When neutral O in an interstitial position in Al₂Ti₅C₂N (R3̄m, no. 166) (40-atom host supercell) is calculated with DFT-PBEsol, the near-Fermi-level density of states (DOS, window half-width ≈ 0.4 eV) is 0.371 states/eV per atom.
We ran r2SCAN+rVV10 on a neutral vacancy on the Ge sublattice (4-fold site) in GeS (germanium monosulfide) (Amm2, no. 38) (24-atom host supercell) and found that its near-Fermi-level density of states (DOS, window half-width ≈ 0.4 eV) is 0.257 states/eV per atom.
We ran r2SCAN+rVV10 on MoSnSe₄ (Cm, no. 8) and found that its cell volume per atom is 23.3 Å^3/atom.
We ran MACE-MPA-0 (machine-learned potential) on RhPdLa₂ (Pm, no. 6) and found that its bulk modulus K is 66 GPa.
We ran r2SCAN+D3(BJ) on a 2D form of ZnTe (zinc telluride) (R3̄m, no. 166) (N = 3 layers) and found that its reciprocal of the direction-averaged inverse hole effective mass is 0.241 m0.
When a neutral vacancy on the Ti sublattice (site 3 of 4) in NbTi₄CN₄ (R3m, no. 160) (40-atom cell, chemical potentials of the pure elements) is calculated with DFT-r2SCAN (remark: doubtful), the energy of formation is 3.03 eV.
When MgSr₂Ba (C2/m, no. 12) is calculated with DFT-PBEsol, the unit-cell parameter a is 8.377 Å, the cell parameter along the b axis is 8.386 Å and the unit-cell parameter c is 11.21 Å.
We ran DFT-r2SCAN on a (110)-oriented surface of Cu₂RhMg₃ (P4/mmm, no. 123) (8.9 Å slab) (remark: doubtful) and found that its near-Fermi-level density of states (DOS, window half-width ≈ 0.2 eV) is 0.611 states/eV per atom.
When a slab cut parallel to the (112̄0) plane of Sc₂SiS (around 7 Å thick, {110} surface in the parent cubic setting) is calculated with HSEsol+SOC, the E_vac − EF is 4.00 eV.
When Nb substituting for Al in hcp Al (P63/mmc) (5.56% Nb) is calculated with DFT-r2SCAN (remark: doubtful: the k-mesh, or the interpolation on it, may be too coarse), the near-Fermi-level density of states (DOS, window half-width ≈ 0.4 eV) is 0.394 states/eV per atom.
When the (100) surface of Hf2WTiO8 (Imm2) (10.0 Å film) is calculated with DFT-HSE06, the total magnetic moment per atom is 0.17 μB per atom.
We ran DFT-r2SCAN on a (101̄0)-oriented surface of Ga₃Pd₂Y₃Ge (P6̄2m, no. 189) (6.4 Å slab) and found that its average nearest-neighbour interatomic distance is 2.734 Å, its z_max − z_min of the slab's atomic positions is 4.902 Å and its minimum nearest-neighbour distance is 2.627 Å.
When Cr₂MnSrO₈ (P3̄, no. 147) is calculated with rVV10+U (remark: not the ground state), the maximum site-projected spin moment is 4.453 μB.
We ran DFT (LDA) on a (110)-oriented surface of half-Heusler RhTiSb (8.6 Å slab) and found that its EA is 4.35 eV.
We ran MEAM (force field) on Cu₅Co₂ (R3̄m, no. 166) and found that its elastic constant C44 is 46.18 GPa, its ν (Hill average) is 0.339, its isotropic aggregate VP is 5.184 km/s, its aggregate shear-wave velocity VS is 2.559 km/s and its θD^el is 377.8 K.
We ran DFT-r2SCAN on a Cd substitutional on Ir in IrKCs₂F₆ (Fm3̄m, no. 225) (1 of 4 replaced) (remark: doubtful: the run may have ended in a false, metastable or unconverged electronic or spin state) and found that its maximum site-projected spin moment is 0.206 μB.
We ran GAM on a (010)-oriented surface of Ru₃TaTi₂ (Cmmm, no. 65) (13.0 Å slab) and found that its E_vac − EF is 4.29 eV.
We ran PET-OMat-S+D3(BJ) (machine-learned potential) on Cd2Ge2P3As (C2) and found that its bulk modulus K is 67 GPa.
When a (101)-oriented surface of Ru₄NbHf₅ (P4/mmm, no. 123) (12.6 Å slab) is calculated with DFT-PBEsol, the near-Fermi-level density of states (DOS, window half-width ≈ 0.2 eV) is 0.602 states/eV per atom.
When a neutral vacancy on the Ge sublattice (site 8 of 11) in SnGe₁₅ (Amm2, no. 38) (32-atom supercell, Sn-rich conditions) is calculated with PET-OMat-S (machine-learned potential), the energy of formation is 2.37 eV.
When a (010)-oriented surface of In₅As₂Sb₃ (Cm, no. 8) (6.7 Å slab) is calculated with DFT-r2SCAN, the average nearest-neighbour interatomic distance is 2.698 Å, the z_max − z_min of the slab's atomic positions is 5.182 Å and the minimum nearest-neighbour distance is 2.617 Å.
We ran DFT-HSE06 on a Pd substitutional on Ru in Ga₃Ru₂Ca (Cmcm, no. 63) (1 of 8 replaced) and found that its near-Fermi-level density of states (DOS, window half-width ≈ 0.4 eV) is 0.388 states/eV per atom.
When a (100)-oriented surface of Au₆HfMg₅ (C2/m, no. 12) (20.9 Å slab) is calculated with HISS, the near-Fermi-level density of states (DOS, window half-width ≈ 0.2 eV) is 0.308 states/eV per atom.
We ran DFT-HSE06 on a Cl substitutional on O (2-fold site) in VCdNaO₄ (Cmcm, no. 63) (1 of 16 replaced) (remark: doubtful: differences from other cells or methods may come from unequal k-meshes, smearings or other settings) and found that its maximum site-projected spin moment is 0.732 μB.
We ran PET-OMat-S (machine-learned potential) on the (100) surface of AgCuS (Pnma) (15.9 Å film) and found that its surface formation energy is 0.55 J/m^2.
We ran DFT (LDA) on the (100) surface of HfTaC2 (P4/nmm) (8.0 Å film) and found that its E_vac − EF is 4.08 eV.
When a neutral In-on-La antisite in CaLa2InO (P4/mmm) (30-atom cell) is calculated with TM, the near-Fermi-level density of states (DOS, window half-width ≈ 0.4 eV) is 0.598 states/eV per atom.
When a neutral vacancy on the Zn sublattice (site 1 of 5) in Zn₅MgS₃Te₃ (P3m1, no. 156) (36-atom host supercell) is calculated with vdW-DF-cx (remark: doubtful), the net magnetic moment of the simulation cell (spin only) is 0.244 μB and the maximum site-projected spin moment is 0.063 μB.
When Al₂Mn₃B₂ (Cmmm, no. 65) is calculated with DFT-r2SCAN, the near-Fermi-level density of states (DOS, window half-width ≈ 0.2 eV) is 0.504 states/eV per atom, the spin polarisation of the electronic states near the Fermi level is -22.96 % and the maximum site-projected spin moment is 3.256 μB.
We ran DFT-HSE06 on a Pb substitutional on In (site 4 of 6) in In₆Ag₂Au₅Sb₂ (P1, no. 1) (1 of 12 replaced) and found that its energy of substitution is 0.41 eV.
When a (112̄0)-oriented surface of Bi₂AuTe (R3̄m, no. 166) (8.3 Å slab) is calculated with PET-OMat-S (machine-learned potential), the surface formation energy is 0.36 J/m^2.
When Si substituting for N (next to 2 Ga and 2 In) in In2Ga2AlN5 (Cm) (1 in 25) is calculated with r2SCAN+D3(BJ), the net magnetic moment of the simulation cell (spin only) is 1 μB and the maximum site-projected spin moment is 0.204 μB.